BaSrTi2O6 [No. 99], +1.6% uniaxial strain along [110], other dimensions held
functional: DFT (PBEsol)
average electron effective mass: 0.58 m_e

ordered ReSe1.5S0.5, two-dimensional structure, -1.5% biaxial strain in its plane
functional: DFT (PBE)
remark: doubtful
average electron effective mass: 2.86 m_e